DFT results

| formula | space group | system | method | Bader charge of the Cr atom (defect charge +1) [e] | Bader charge of the Cr atom (defect charge 0) [e] | Bader charge of the Cr atom (defect charge -1) [e] | Bader charge of the Cr atom (defect charge -2) [e] |
|---|---|---|---|---|---|---|---|
| ordered In0.25Al0.75As | P-43m | Cr_In center, ordered phase of the alloy | DFT (r2SCAN) | 1.05 | 1.04 | 0.95 | 0.75 |